First-principles data

rVV10 predicts that La2GaSbTe6 (Cm, monoclinic) (same cell size and shape as La2InSbTe6) has a lowest optical phonon at the zone centre (negative if imaginary) of 12.86 cm⁻¹.
r²SCAN gives intermetallic Nb2IrPt5 (I4/mmm, tetragonal) ([100] axis strained uniaxially by -1%) a lattice constant c of 8.054 Å, a density of 18.16 g/cm³, a mean distance to the nearest neighbour of 2.756 Å, a shortest distance from Ir to its first shell of neighbours of 2.756 Å, a longest distance from Ir to its first shell of neighbours of 2.810 Å and a mean transverse strain of 0.314 %.
r²SCAN predicts that BaSrCuO2Se (I4/mmm, tetragonal) (+0.5% (001) biaxial strain) has a lowest optical phonon at the zone centre (negative if imaginary) of 85.19 cm⁻¹.
DFT-LDA gives the radium bismuth oxide RaBi2O6 (P-31m, trigonal) an electron effective mass of 0.37 electron masses.